DFT results

LAK gives a 2D slab of GeSSe an EA of 5.42 eV.
SCAN gives a sheet of InS an EA of 4.49 eV.
DFT-PBEsol gives a 2D slab of HfZrSe6 (strained +3% along both in-plane axes) (remark: doubtful) an EA of 4.84 eV.
HSE06@PBE gives a 2D slab of Sb2AsPS8 an EA of 4.37 eV.
DFT-HSE06 predicts that a 2D slab of WSSe (strained +1.5% along both in-plane axes) (remark: doubtful) has an EA of 4.07 eV.
DFT (LDA) gives a 2D slab of GeSb2S4 (remark: doubtful) an EA of 6.23 eV.
DFT-PBEsol gives a 2D slab of W2MoS3Se3 (in-plane uniaxial ε = +3.6%, ⊥ shortest lattice translation) (remark: doubtful) an EA of 3.86 eV.
DFT-r2SCAN predicts that a 2D slab of CaH2O2 (at the lattice parameters of CdH2O2) has an EA of 0.71 eV.
DFT-PBEsol predicts that a 2D slab of manganous bromide (at the lattice parameters of FeBr2) has an EA of 4.55 eV.
DFT-r2SCAN predicts that a sheet of BaSb2Te4 has an EA of 4.55 eV.
HSE06@PBE gives a 2D slab of Sn3GeSe4 (remark: doubtful) an EA of 3.35 eV.
DFT (LDA) gives a 2D slab of indium(II) telluride an EA of 3.94 eV.